Calculated properties

| compound | symmetry | system | theory | result |
|---|---|---|---|---|
| Rh₇Ga | Fm3̄m, no. 225 | - | optB86b-vdW | density of states within about 0.4 eV of the Fermi energy 1.078 states/eV per atom |
| Sc5ZrRh6 | C2/m | Pd substituting for Rh (next to 6 Sc and 2 Zr), 1 in 18 | BEEF-vdW | density of states within about 0.4 eV of the Fermi energy 0.581 states/eV per atom |
| CaRu2Zn2B | P4/mmm | Au substituting for Ru, 1 in 8 | BEEF-vdW | density of states within about 0.4 eV of the Fermi energy 0.503 states/eV per atom |
| FeIr₄Al₃ | P4/mmm, no. 123 | neutral Al vacancy (site 3 of 3), periodic cell with 32 atoms | HSE12s | density of states within about 0.4 eV of the Fermi energy 0.123 states/eV per atom; spin polarization around the Fermi energy 19.66 %; cell spin magnetic moment 18.27 μB; largest local magnetic moment (spin contribution) 3.872 μB |